compound, symmetry, system, method, remark, ideal tensile strength (first peak of the true stress) [GPa], engineering tensile strain at the peak stress [%]
Cu (copper), #225, "[111] tensile test under a steady hydrostatic tensile preload of 2 GPa, otherwise free to deform, stress and strain zeroed after preloading", RPBE, not checked against measurements; in r2SCAN an instability sets in before the peak, 16.8, 22.5
Si (elemental silicon), #227, "relaxed [111] tensile loading at a fixed hydrostatic pressure of 8 GPa, with the pressurized crystal as the stress and strain reference", RPBE, not checked against measurements, 26.4, 22.5